Calculated properties

Within PBEsol ΔSCF on HSE06 geometries, an Al atom (bonded to 3 N at 1.76 to 1.89 Å; 2.2 Å from the defect's centre; 1.1 Å into the Al0.25Ga0.75N from the interface at the N face (000-1) of Al0.25Ga0.75N) at an N vacancy (charge +1; 3.3 Å into the Al0.25Ga0.75N from the interface at the N face (000-1) of Al0.25Ga0.75N) in a stack of Si<sub>3</sub>N<sub>4</sub>/Al<sub>0.25</sub>Ga<sub>0.75</sub>N (polar faces) (remark: atoms' shifts narrowly missed their lab check; one small model of the interface; the frozen core made Al's shifts 12% off in test molecules) is found to have an Al 2p CLS vs. the same atom with the defect absent of 0.88 eV, an Al 2p binding-energy shift excluding final-state screening, vs. the same atom with no defect of 1.11 eV and a final-state term of ΔE<sub>B</sub>(Al 2p) relative to the same atom in the defect-free model of -0.23 eV.

Within PBEsol ΔSCF on r2SCAN geometries, a pair made of substitutional magnesium and substitutional aluminum (Mg<sub>C</sub>–Al<sub>C</sub>) in diamond (C) (charge -1, atom: Al with 6 C at 1.87 to 2.27 Å and 1 Mg at 2.19 Å, part of the defect) (remark: such values missed their lab check, which had only other elements; one k-point can split like atoms by about 0.3 eV) is found to have a ΔE<sub>B</sub>(Al 2p) relative to Al_C (q = -1) of 0.90 eV.

A pair made of zirconium substituting for aluminum and germanium substituting for aluminum (Zr<sub>Al</sub>–Ge<sub>Al</sub>) in α-Al<sub>2</sub>O<sub>3</sub> (charge -2, atom: Al with 3 O at 1.79 Å, 2.5 Å from the defect) was studied in PBEsol ΔSCF on r2SCAN geometries (remark: such values missed their lab check, which had only other elements; less sure, as charge may have moved towards the hole), where its Al 2p core-level binding energy shift from the defect-free crystal equals -1.19 eV.

Within PBEsol ΔSCF on HSE06 geometries, an Al atom (bonded to 3 O at 1.70 to 1.78 Å and 1 F at 1.76 Å; bonded to the added F; 2.0 Å into the amorphous Al2O3 from the interface) at an O vacancy with added H and F (charge +2; 0.1 Å into the amorphous Al2O3 from the interface) in a stack of amorphous Al<sub>2</sub>O<sub>3</sub> film on amorphous InGaZnO<sub>4</sub> (remark: atoms' shifts narrowly missed their lab check; one small model of the interface; includes a wider rearrangement of the stack; the frozen core made Al's shifts 12% off in test molecules) is found to have a ΔE<sub>B</sub>(Al 2p) referenced to the average line position inside the a-Al<sub>2</sub>O<sub>3</sub> layer without the defect of 0.77 eV, a ΔE<sub>init</sub>(Al 2p) relative to the mean binding energy inside defect-free a-Al<sub>2</sub>O<sub>3</sub> of 0.68 eV and a final-state term in ΔE<sub>B</sub>(Al 2p), taking the interior mean of the defect-free amorphous Al<sub>2</sub>O<sub>3</sub> as zero of 0.09 eV.

An Al atom (bonded to 3 O at 1.79 to 1.93 Å; 1.7 Å from the defect's centre; 2.5 Å into the amorphous Al2O3 from the interface) at an O vacancy (charge 0; 1.9 Å into the amorphous Al2O3 from the interface) in a stack of a-Al<sub>2</sub>O<sub>3</sub>/β-Ga<sub>2</sub>O<sub>3</sub>(-201) was studied in HSE06 ΔSCF (remark: atoms' shifts narrowly missed their lab check; one small model of the interface; the glass has partly ordered; the frozen core made Al's shifts 12% off in test molecules), where its ΔE<sub>B</sub>(Al 2p) referenced to the average line position inside the a-Al<sub>2</sub>O<sub>3</sub> layer without the defect equals -0.74 eV.

An Al atom (bonded to 4 O at 1.72 to 1.90 Å and 1 Cl at 2.43 Å; bonded to the added Cl; 0.8 Å into the amorphous Al2O3 from the interface) at an O vacancy with added Cl (charge +1; 2.1 Å into the amorphous Al2O3 from the interface) in a stack of amorphous Al<sub>2</sub>O<sub>3</sub> layer on a bixbyite-structured In<sub>2</sub>O<sub>3</sub>(001) substrate was studied in r2SCAN ΔSCF on HSE06 geometries (remark: atoms' shifts narrowly missed their lab check; one small model of the interface; includes a wider rearrangement of the stack; the frozen core made Al's shifts 12% off in test molecules), where its ΔE<sub>B</sub>(Al 2p) referenced to the average line position inside the a-Al<sub>2</sub>O<sub>3</sub> layer without the defect equals -0.49 eV.

Within PBEsol ΔSCF on HSE06+D3(BJ) geometries, an Al atom (bonded to 4 O at 1.81 to 1.85 Å and 1 F at 2.04 Å; bonded to the added F; 3.0 Å into the amorphous Al2O3 from the interface) at an O dangling bond (backed by two Al) with F in place of the O (charge 0; 2.0 Å into the amorphous Al2O3 from the interface) in a stack of a-Al<sub>2</sub>O<sub>3</sub>/1L-MoS<sub>2</sub> heterostructure (remark: atoms' shifts narrowly missed their lab check; one small model of the interface; the frozen core made Al's shifts 12% off in test molecules) is found to have an Al 2p CLS vs. the same atom with the defect absent of 0.26 eV, an Al 2p binding-energy shift excluding final-state screening, vs. the same atom with no defect of 0.21 eV and a final-state term of ΔE<sub>B</sub>(Al 2p) relative to the same atom in the defect-free model of 0.05 eV.

An Al atom (bonded to 1 F at 1.95 Å and 8 Ti at 2.72 to 3.19 Å; bonded to the added F; in the electrode's outer plane) at F on O's site (1.8 Å into the amorphous HfO2 from the electrode's outer plane) in a stack of Ti<sub>3</sub>AlC(001)–amorphous HfO<sub>2</sub>–Ti<sub>3</sub>AlC(001) junction was studied in r2SCAN ΔSCF (remark: atoms' shifts narrowly missed their lab check; one small model of the interface; the stack's own moments are left out; the frozen core made Al's shifts 12% off in test molecules), where its Al 2p CLS vs. the same atom with the defect absent equals 0.10 eV.

An Al atom (bonded to 5 O at 1.74 to 2.03 Å; 3.1 Å from the defect's centre; 0.9 Å into the amorphous Al2O3 from the interface) at an O vacancy with added H (charge +1; 0.5 Å into the amorphous HfO2 from the interface) in a stack of amorphous HfO<sub>2</sub> film on amorphous Al<sub>2</sub>O<sub>3</sub> was studied in PBEsol ΔSCF on HSE06 geometries (remark: atoms' shifts narrowly missed their lab check; one small model of the interface; includes a wider rearrangement of the stack; atoms move off their sites; the frozen core made Al's shifts 12% off in test molecules), where its Al 2p CLS vs. the same atom with the defect absent equals 0.17 eV, its Al 2p binding-energy shift excluding final-state screening, vs. the same atom with no defect equals 0.18 eV and its final-state term of ΔE<sub>B</sub>(Al 2p) relative to the same atom in the defect-free model equals -0.01 eV.

Within r2SCAN ΔSCF on HSE06 geometries, an Al atom (bonded to 5 O at 1.86 to 1.98 Å; 1.8 Å from the defect's centre; 4.8 Å into the amorphous Al2O3 from the interface) at an O vacancy (charge 0; 4.3 Å into the amorphous Al2O3 from the interface) in a stack of Al2O3 on Si(001) (remark: atoms' shifts narrowly missed their lab check; one small model of the interface; the frozen core made Al's shifts 12% off in test molecules) is found to have an Al 2p CLS vs. the same atom with the defect absent of -0.18 eV.

An Al atom (bonded to 4 N at 1.89 to 1.92 Å; 3.7 Å from the defect's centre; 4.1 Å into the Al0.25Ga0.75N from the interface at the N face (000-1) of Al0.25Ga0.75N) at interstitial H (charge +1; 5.4 Å into the Al0.25Ga0.75N from the interface at the N face (000-1) of Al0.25Ga0.75N) in a stack of Al2O3 on Al0.25Ga0.75N(0001) was studied in PBEsol ΔSCF on HSE06 geometries (remark: atoms' shifts narrowly missed their lab check; one small model of the interface; the glass has partly ordered; the frozen core made Al's shifts 12% off in test molecules), where its Al 2p CLS vs. the same atom with the defect absent equals 0.38 eV, its Al 2p binding-energy shift excluding final-state screening, vs. the same atom with no defect equals 0.38 eV and its final-state term of ΔE<sub>B</sub>(Al 2p) relative to the same atom in the defect-free model equals 0.00 eV.

Within HSE06 ΔSCF, an Al atom (bonded to 4 O at 1.74 to 1.83 Å; 2.7 Å from the defect's centre; 2.7 Å into the amorphous Al2O3 from the interface) at an O vacancy with added 2 H (charge +4; 0.4 Å into the amorphous Al2O3 from the interface) in a stack of amorphous Al<sub>2</sub>O<sub>3</sub> film on amorphous InGa<sub>3</sub>Zn<sub>2</sub>O<sub>8</sub> (remark: atoms' shifts narrowly missed their lab check; one small model of the interface; includes a wider rearrangement of the stack; an unsure alignment; the passivant doesn't stay bonded at the defect; the frozen core made Al's shifts 12% off in test molecules) is found to have a ΔE<sub>B</sub>(Al 2p) referenced to the average line position inside the a-Al<sub>2</sub>O<sub>3</sub> layer without the defect of 1.45 eV.

Within r2SCAN ΔSCF, a pair made of yttrium substituting for hafnium and aluminum substituting for zirconium (Y<sub>Hf</sub>–Al<sub>Zr</sub>) in ZrHfO<sub>4</sub> [Pc] (polar orthorhombic phase, Hf and Zr in alternate (001) planes, charge -2, atom: Al with 6 O at 1.86 to 2.09 Å, part of the defect) (remark: such values missed their lab check, which had only other elements) is found to have a ΔE<sub>B</sub>(Al 2p) relative to Al_Hf (q = -1) of -0.20 eV, an Al 2p initial-state CLS vs. Al_Hf (q = -1) of -0.21 eV and a final-state component of the Al 2p CLS (vs. Al_Hf with q = -1) of 0.01 eV.

An Al atom (bonded to 4 O at 1.72 to 1.87 Å; 2.0 Å from the defect's centre; 0.8 Å into the amorphous Al2O3 from the interface) at an O vacancy (charge +2; 0.6 Å into the amorphous In3GaZn2O8 from the interface) in a stack of amorphous Al<sub>2</sub>O<sub>3</sub> film on amorphous In<sub>3</sub>GaZn<sub>2</sub>O<sub>8</sub> was studied in HSE06 ΔSCF (remark: atoms' shifts narrowly missed their lab check; one small model of the interface; includes a wider rearrangement of the stack; atoms move off their sites; the frozen core made Al's shifts 12% off in test molecules), where its Al 2p CLS vs. the same atom with the defect absent equals 1.43 eV.

An Al atom (bonded to 2 O at 1.78 to 1.84 Å, 1 C at 2.00 Å and 1 Al at 2.49 Å; 2.0 Å from the defect's centre; 1.1 Å into the amorphous Al2O3 from the interface at the C face (000-1) of 4H-SiC) at an O vacancy (charge -2; 1.8 Å into the amorphous Al2O3 from the interface at the C face (000-1) of 4H-SiC) in a stack of Al<sub>2</sub>O<sub>3</sub> on (0001) 4H-SiC was studied in PBEsol ΔSCF on HSE06 geometries (remark: atoms' shifts narrowly missed their lab check; one small model of the interface; the frozen core made Al's shifts 12% off in test molecules), where its ΔE<sub>B</sub>(Al 2p) referenced to the average line position inside the a-Al<sub>2</sub>O<sub>3</sub> layer without the defect equals -2.76 eV, its ΔE<sub>init</sub>(Al 2p) relative to the mean binding energy inside defect-free a-Al<sub>2</sub>O<sub>3</sub> equals -1.81 eV and its final-state term in ΔE<sub>B</sub>(Al 2p), taking the interior mean of the defect-free amorphous Al<sub>2</sub>O<sub>3</sub> as zero equals -0.95 eV.

A pair made of yttrium substituting for hafnium and aluminum substituting for hafnium (Y<sub>Hf</sub>–Al<sub>Hf</sub>) in m-HfO<sub>2</sub> (charge -2, atom: Al with 6 O at 1.86 to 2.12 Å, part of the defect) was studied in r2SCAN ΔSCF (remark: such values missed their lab check, which had only other elements), where its ΔE<sub>B</sub>(Al 2p) relative to Al_Hf (q = -1) equals -0.39 eV, its Al 2p initial-state CLS vs. Al_Hf (q = -1) equals -0.41 eV and its final-state component of the Al 2p CLS (vs. Al_Hf with q = -1) equals 0.02 eV.

Within HSE06 ΔSCF on r2SCAN geometries, Sr on La's site next to interstitial H in rhombohedral LaAlO3 [R-3c] (charge 0, atom: Al with 6 O at 1.81 to 2.06 Å, 2.0 Å from the defect) (remark: such values missed their lab check, which had only other elements) is found to have an Al 2p core-level binding energy shift from the defect-free crystal of 0.24 eV.

Within HSE06 ΔSCF on r2SCAN geometries, beryllium substituting for aluminum (Be<sub>Al</sub>) in AlAs (charge -1, atom: Al with 4 As at 2.45 to 2.48 Å, 4.0 Å from the defect) (remark: such values missed their lab check, which had only other elements; one k-point can split like atoms by about 0.3 eV) is found to have an Al 2p core-level binding energy shift from the defect-free crystal of -0.35 eV.

An Al atom (bonded to 4 O at 1.75 to 1.79 Å; 1.9 Å from the defect's centre; 3.3 Å into the amorphous Al2O3 from the interface) at an O vacancy (charge 0; 1.7 Å into the amorphous Al2O3 from the interface) in a stack of cation-terminated In<sub>0.5</sub>Ga<sub>0.5</sub>As(001) capped with Al<sub>2</sub>O<sub>3</sub> was studied in HSE06 ΔSCF (remark: atoms' shifts narrowly missed their lab check; one small model of the interface; the alloy is an ordered stand-in; includes a wider rearrangement of the stack; its carriers may lie in a trap of the stack's own; the frozen core made Al's shifts 12% off in test molecules), where its Al 2p CLS vs. the same atom with the defect absent equals 0.97 eV.

A pair made of silicon substituting for boron and aluminum substituting for boron (Si<sub>B</sub>–Al<sub>B</sub>) in hexagonal BN (at the measured lattice, charge +1, atom: Al with 4 N at 1.75 to 2.09 Å, part of the defect) was studied in PBEsol ΔSCF on r2SCAN geometries (remark: such values missed their lab check, which had only other elements), where its ΔE<sub>B</sub>(Al 2p) relative to Al_B (q = 0) equals 1.02 eV.

Within r2SCAN ΔSCF, a pair made of aluminum substituting for yttrium and aluminum substituting for yttrium (Al<sub>Y</sub>–Al<sub>Y</sub>) in cubic Y<sub>2</sub>O<sub>3</sub> (charge 0, on the Y site with 6 O at 2.25 to 2.33 Å and the Y site with 6 O at 2.28 Å, atom: Al with 5 O at 1.85 to 2.05 Å, part of the defect) (remark: such values missed their lab check, which had only other elements) is found to have a ΔE<sub>B</sub>(Al 2p) relative to Al_Y (q = 0) of -0.01 eV, an Al 2p initial-state CLS vs. Al_Y (q = 0) of 0.07 eV and a final-state component of the Al 2p CLS (vs. Al_Y with q = 0) of -0.08 eV.

Within PBEsol ΔSCF on HSE06 geometries, an Al atom (bonded to 6 O at 1.86 to 2.06 Å; bonded to the added O; 2.4 Å into the amorphous Al2O3 from the interface) at interstitial O (charge -2; 3.4 Å into the amorphous Al2O3 from the interface) in a stack of interface model of orthorhombic Hf<sub>0.5</sub>Zr<sub>0.5</sub>O<sub>2</sub>(100) on a-Al<sub>2</sub>O<sub>3</sub> (remark: atoms' shifts narrowly missed their lab check; one small model of the interface; the alloy is an ordered stand-in; includes a wider rearrangement of the stack; a lower structure may be missing; the frozen core made Al's shifts 12% off in test molecules) is found to have a ΔE<sub>B</sub>(Al 2p) referenced to the average line position inside the a-Al<sub>2</sub>O<sub>3</sub> layer without the defect of -0.23 eV, a ΔE<sub>init</sub>(Al 2p) relative to the mean binding energy inside defect-free a-Al<sub>2</sub>O<sub>3</sub> of -0.03 eV and a final-state term in ΔE<sub>B</sub>(Al 2p), taking the interior mean of the defect-free amorphous Al<sub>2</sub>O<sub>3</sub> as zero of -0.20 eV.

An Al atom (bonded to 4 N at 1.89 to 1.92 Å; 5.6 Å from the defect's centre; 3.9 Å into the Al0.25Ga0.75N from the interface at the N face (000-1) of Al0.25Ga0.75N) at interstitial H (charge +1; 5.1 Å into the Al0.25Ga0.75N from the interface at the N face (000-1) of Al0.25Ga0.75N) in a stack of SiO<sub>2</sub>/Al<sub>0.25</sub>Ga<sub>0.75</sub>N (polar faces) was studied in HSE06 ΔSCF (remark: atoms' shifts narrowly missed their lab check; one small model of the interface; the frozen core made Al's shifts 12% off in test molecules; not converged with the cell's size), where its Al 2p CLS vs. the same atom with the defect absent equals 0.15 eV.

An Al atom (bonded to 5 O at 1.76 to 2.12 Å; 5.0 Å into the amorphous Al2O3 from the electrode's outer plane) in a stack of TaN(001)–amorphous Al<sub>2</sub>O<sub>3</sub>–TaN(001) junction was studied in PBEsol ΔSCF on r2SCAN geometries (remark: atoms' shifts narrowly missed their lab check; one small model of the interface; the stack has a lower, rebuilt form; the shift's zero is unsure by a few tenths of an eV; the frozen core made Al's shifts 12% off in test molecules), where its Al 2p core-level shift with respect to the mean binding energy in a-Al<sub>2</sub>O<sub>3</sub> 3–5.5 Å from the metal equals 0.30 eV, its initial-state Al 2p CLS relative to the average line 3 to 5.5 Å into the amorphous Al<sub>2</sub>O<sub>3</sub> from the metal equals 0.16 eV and its total minus initial-state Al 2p core-level shift (both relative to the mean line in amorphous Al<sub>2</sub>O<sub>3</sub> at 3 to 5.5 Å from the metal) equals 0.14 eV.